Calculated properties

IrSmCa₂ (No. 63) was studied in PBEsol, where its cell volume per atom equals 28.7 Å3/atom. Ni₅PtCo (No. 160) was studied in EAM (force field), where its minimum optical phonon frequency ω_min at the Γ point (imaginary modes negative) equals 47.11 cm-1. Within PBEsol, NbCo (No. 221) (using the CoV cell parameters) is found to have a DOS within ~0.2 eV of E_F of 1.501 states/eV per atom, a ⟨v_F⟩ of 4.013 10⁵ m/s and a largest atomic spin magnetic moment of 0.000 μB. Within PET-OMat-S (machine-learned potential), Al₆Zn₂HfLu₃ (No. 160) is found to have a bulk modulus of 89 GPa. Within PET-MAD-S 1.6 (machine-learned potential), Mo₆Ta (No. 69) is found to have an elastic-constant Debye temperature T_D of 383.0 K. CdHg7S6Se2 (P3m1) was studied in Stillinger-Weber (force field), where its C44 equals 21.74 GPa, its ν (Hill average) equals 0.329, its longitudinal wave speed c_L in a polycrystal equals 3.565 km/s, its transverse acoustic velocity v_T in polycrystalline form equals 1.801 km/s and its elastic-constant Debye temperature T_D equals 203.4 K. Within evGW0@r2SCAN, wurtzite ZnSe (P63mc) (-2.25% uniaxial strain along [1-100]) is found to have a calculated minimum vertical band gap of 2.679 eV. When unstrained ZnSe (wurtzite, P63mc) is measured, the band gap is 2.8 eV (0 K, direct). Within r²SCAN, TaNi7 (Fm-3m) (-3% uniaxial strain along [110]) (remark: doubtful) is found to have a magnetization M of 0.29 μB per atom.